DFT results

Au₃Hf₂ (space group P4/nmm), (100) slab, 3.5 Å film
functional: PBEsol
electron work function: 4.22 eV

Sn₂InZr (space group P4/mmm), (110) slab, 8.2 Å film
functional: PBEsol
electron work function: 4.07 eV

MnCrVGe (space group F4̄3m), (110) slab, 6.1 Å film
functional: PBEsol
remark: doubtful
electron work function: 4.71 eV

AlCuNb (space group I4mm), (100) slab, 8.6 Å film
functional: HISS
electron work function: 3.75 eV

In₂Au₂Ni₃ (space group R3̄m), (0001) slab, 13.3 Å film
functional: r²SCAN+rVV10
electron work function: 4.58 eV

Zn₂Ag₂MgSr (space group P3̄m1), (112̄0) slab, 9.0 Å film
functional: HSE06
electron work function: 3.54 eV

Cu₄Pd₇Ti (space group P3̄m1), (101̄0) slab, 7.4 Å film
functional: HSE06
electron work function: 4.87 eV

PtCoFe (space group I4mm), (110) slab, 3.8 Å film
functional: PBEsol
electron work function: 5.06 eV

RhLaP (space group I4₁md), (110) slab, 7.2 Å film
functional: r2SCAN
electron work function: 3.39 eV

Sr2RhZn (space group R3m), (11-20) surface, 6.5 Å film
functional: r²SCAN+D3(BJ)
electron work function: 2.98 eV

GaTi₂N, (112̄0) surface slab, about 9 Å thick (on the ordered crystal's own axes), with Zr for the outermost Ti
functional: PBEsol
electron work function: 3.18 eV

ordered ScSe₀.₅S₀.₅ (space group R3m), (112̄0) slab, 7.3 Å film
functional: r²SCAN+rVV10
electron work function: 3.32 eV

AuPd₂La (space group Pmma), (001) slab, 13.7 Å film
functional: vdW-DF
electron work function: 3.44 eV

MgBa₅ (space group P4/mmm), (110) slab, 9.2 Å film
functional: r2SCAN
electron work function: 2.35 eV

AlNiW (space group Cmmm), (100) slab, 8.1 Å film
functional: PBEsol
electron work function: 4.58 eV

RhFeBaAs₂ (space group I4̄m2), (100) slab, 4.0 Å film
functional: HSE12
remark: doubtful
electron work function: 4.30 eV